DFT results

With r2SCAN, we obtain for the (100) face of tetragonal MoAlSb [I4mm, No. 107] (3.4 Å film) a surface energy per unit area of 1.67 J/m².
Calculations on the (100) face of orthorhombic WCrB [Immm, No. 71] (6.1 Å film) with PET-OMat-S (machine-learned potential) yield a surface energy per unit area of 3.78 J/m².